Calculated properties

r2SCAN+rVV10 gives an isolated Ni adatom on single-layer MoS2 (remark: this method missed its lab check on metal adatoms) an adsorption energy from the free atom (negative if bound) of -3.271 eV.
PBEsol predicts that a single gold atom on the (111) face of palladium (remark: the same calculation in r2SCAN+rVV10 missed its lab check on metal adatoms) has an adsorption energy from the free atom (negative if bound) of -3.155 eV.
r2SCAN+rVV10 gives a single Cu adatom on the W(110) surface alloy with 25 at.% Au in the outermost layer (remark: this method missed its lab check on metal adatoms; the added element's arrangement is assumed) an adsorption energy from the free atom (negative if bound) of -3.951 eV.
r2SCAN+rVV10 predicts that a single Mo adatom on the Ru(0001) surface alloy with 25 at.% Mn in the outermost layer (remark: this method missed its lab check on metal adatoms; the added element's arrangement is assumed) has an adsorption energy from the free atom (negative if bound) of -5.172 eV.